Computed values

DFT-HSE06 gives the complex formed by the N vacancy and a Ge substitutional on Ga in hexagonal GaN (charge +1, spin 1/2, about C3v symmetry, nucleus: Ga with 4 N at 1.94 to 1.97 Å, 3.23 Å from the atom with the most spin, mean of 3 alike) a ⁶⁹Ga quadrupolar coupling constant C_Q of 11.5 MHz, an asymmetry parameter η of 0.05, a Voronoi spin population of the atom of 0.008 electrons, a N_s↑ − N_s↓ in the atom's PAW sphere of 0.002 electrons, a p-orbital spin population in the atom's PAW sphere of 0.005 electrons and an integrated d spin density inside the atomic PAW sphere of 0.002 electrons.